{"compound": "Ti impurity at the Σ27 (115)/[1-10] symmetric tilt grain boundary in fcc Cu", "system": "on Cu sites, solute coverage 3.01 atoms/nm²", "method": "LAK + Landauer transport", "remark": "the same calculation in r2SCAN missed its lab check on pure metals' clean boundaries; may depend on the cell's size; may not be converged", "specific resistance added to the clean boundary's [fΩ m²]": 0.253, "specific resistance [fΩ m²]": 0.377, "mean electron reflection probability [%]": 29.8, "Landauer conductance per area [×10¹⁵ S/m²]": 0.7905}
{"compound": "Cu at the Σ5 [001] symmetric tilt grain boundary with (310) boundary plane in fcc Ir", "system": "on Ir sites, solute coverage 1.07 atoms/nm²", "method": "r2SCAN + Landauer transport", "remark": "this method missed its lab check on pure metals' clean boundaries; may not be converged", "specific resistance added to the clean boundary's [fΩ m²]": -0.005, "specific resistance [fΩ m²]": 0.784, "mean electron reflection probability [%]": 61.6, "Landauer conductance per area [×10¹⁵ S/m²]": 0.7852}
{"compound": "Si at the Σ17 (530)[001] symmetric tilt grain boundary in bcc W", "system": "interstitial, 3.42 solute atoms per nm²", "method": "PBEsol + Landauer transport", "remark": "the same calculation in r2SCAN missed its lab check on pure metals' clean boundaries; the solute changed the boundary's structure; the functionals differ widely on the added resistance; may not be converged", "specific resistance added to the clean boundary's [fΩ m²]": 0, "specific resistance [fΩ m²]": 1.40, "mean electron reflection probability [%]": 56.3, "Landauer conductance per area [×10¹⁵ S/m²]": 0.4029}